Simulation summary

- Ga₂TeSe (R3m), neutral Va_Se, 28-atom simulation cell, with respect to the elemental phases: MACE-MPA-0 (machine-learned potential) (remark: doubtful: it includes the strain energy of another functional's geometry) defect formation enthalpy ΔH_f 2.6 eV
- HfTiCo₂Sb₂ (R3m), neutral Co_Hf, 24-atom simulation cell, with respect to the elemental phases: PBEsol defect formation enthalpy ΔH_f 3.5 eV
- W₃MoO₁₂ (P4mm), neutral Va_W (site 2 of 3), 32-atom simulation cell, with respect to the elemental phases: PET-OMAD-S (machine-learned potential) defect formation enthalpy ΔH_f 19.2 eV
- Ge9Si (Cm), neutral Ge vacancy (site 2 of 9), 30-atom cell, Si-rich: SevenNet-l3i5 (machine-learned potential) defect formation enthalpy ΔH_f 1.6 eV
- LaGa₂ (P6/mmm), neutral Oᵢ, 24-site supercell, μ_Ga at the Ga-rich limit: MACE-MPA-0 (machine-learned potential) defect formation enthalpy ΔH_f -4.0 eV
- Cu3PS4 (Pmn21), neutral P interstitial, 32-atom cell, from the pure elements: PBE+D3 (remark: doubtful: it includes the strain energy of another functional's geometry) defect formation enthalpy ΔH_f 1.8 eV
- Pt₄TeS₃Se₄ (P3), neutral Va_Se (site 2 of 2), 36-atom simulation cell, with respect to the elemental phases: PBEsol (remark: doubtful) defect formation enthalpy ΔH_f 1.3 eV
- InAlBN₃ (Cm), neutral In_Al (site 1 of 2), 36-atom simulation cell, with respect to the elemental phases: BLYP+D3(BJ) (remark: doubtful: it includes the strain energy of another functional's geometry) defect formation enthalpy ΔH_f 4.7 eV
- SiGe (Pmma), neutral Si_Ge, 32-site supercell, μ_Ge at the Ge-rich limit: PBE defect formation enthalpy ΔH_f 0.0 eV
- Ir2Pd (I4/mmm), neutral Ir vacancy, 27-atom cell, Pd-rich: rev-vdW-DF2 (remark: doubtful: it includes the strain energy of another functional's geometry) defect formation enthalpy ΔH_f 1.9 eV
- MgCd₂O₃ (P-3m1), neutral Va_Cd, 24-atom simulation cell, with respect to the elemental phases: revPBE+D3(BJ) (remark: doubtful: it includes the strain energy of another functional's geometry) defect formation enthalpy ΔH_f 5.0 eV
- GaAlNP (R3m), neutral P_Al, 28-atom simulation cell, with respect to the elemental phases: PET-OMat-S (machine-learned potential) defect formation enthalpy ΔH_f 1.3 eV
- Sn₂GeSi (P3m1), neutral Va_Sn (next to 1 Ge and 3 Sn), 32-atom simulation cell, with respect to the elemental phases: rev-vdW-DF2 defect formation enthalpy ΔH_f 0.5 eV
- CuGaW₂O₈ (P2), neutral Cu_W (6-fold site), 24-atom simulation cell, with respect to the elemental phases: PBE defect formation enthalpy ΔH_f 8.0 eV
- GeSb₂Se₄ (R3m), neutral Va_Se (site 2 of 4), 28-atom simulation cell, with respect to the elemental phases: rVV10 defect formation enthalpy ΔH_f 1.5 eV
- MgCdZnO₃ (P3m1), neutral Liᵢ, 36-atom simulation cell, with respect to the elemental phases: PBEsol defect formation enthalpy ΔH_f -1.2 eV
- γ-MoC (P-6m2), neutral Nᵢ, 36-site supercell, μ_Mo at the Mo-rich limit: PW91 (remark: doubtful: it includes the strain energy of another functional's geometry) defect formation enthalpy ΔH_f 3.5 eV
- A15 Nb₃Ge, neutral Va_Nb, 32-site supercell, μ_Ge at the Ge-rich limit: MACE-MPA-0 (machine-learned potential) defect formation enthalpy ΔH_f 1.7 eV
- NaCdSb (Pnma), neutral Cd_Na, 24-atom simulation cell, with respect to the elemental phases: MACE-MPA-0+D3(BJ) (machine-learned potential) defect formation enthalpy ΔH_f 1.3 eV
- Ga₄As₃P (P-43m), neutral Va_P, 32-atom simulation cell, with respect to the elemental phases: SevenNet-0 (machine-learned potential) defect formation enthalpy ΔH_f 2.8 eV
- Si₅C₃ (P-43m), neutral Va_C, 32-site supercell, μ_C at the C-rich limit: r2SCAN+rVV10 (remark: doubtful: it includes the strain energy of another functional's geometry) defect formation enthalpy ΔH_f -0.2 eV
- Ga4TeSeS2 (P3m1), neutral Te-on-S antisite (site 1 of 2), 32-atom cell, from the pure elements: LDA (remark: doubtful: it includes the strain energy of another functional's geometry) defect formation enthalpy ΔH_f 0.8 eV
- MnSe (P-3m1), neutral Va_Se, 36-site supercell, μ_Se at the Se-rich limit: PET-OMat-S (machine-learned potential) defect formation enthalpy ΔH_f 2.7 eV
- calcite-type InBO₃ (R-3c), neutral Hᵢ, 40-atom simulation cell, with respect to the elemental phases: PBE+D3 (remark: doubtful: it includes the strain energy of another functional's geometry) defect formation enthalpy ΔH_f 1.5 eV